Task: estimate the LAK result for a neutral germanium vacancy (next to 2 C) in monoclinic Ge₂C [P2₁, #4] (24-atom supercell, Ge-rich conditions) (remark: doubtful: it includes the strain energy of another functional's geometry).
Answer: E_f 1.17 eV

Q: What does AM05 give for a neutral W vacancy in Ta2WMo [F-43m] (32-atom cell, from the pure elements) (remark: doubtful: it includes the strain energy of another functional's geometry)?
A: The E_f is 4.61 eV.